Crystal & Symmetry & Theory & r²SCAN energy gap without spin-orbit interaction [eV] \\
\hline
AgCuIn2S4 & No. 82 & DFT (r2SCAN) & 0.44 \\